DFT results

When Br5CsRb4 (No. 139) is calculated with HSE06 hybrid DFT, the formation energy is -1.9 eV per atom.
We ran r2SCAN meta-GGA on CrMo2N4Ru (No. 156) and found that its formation energy is -0.2 eV per atom.